Formula & Space group & Theory & Result \\
\hline
CaSbNO$_{2}$ & #140 & r2SCAN & hole mass (harmonic mean over directions) 2.574 m_e \\
Ca$_{3}$Zn & #63 & PBEsol & energy of formation -0.11 eV per atom \\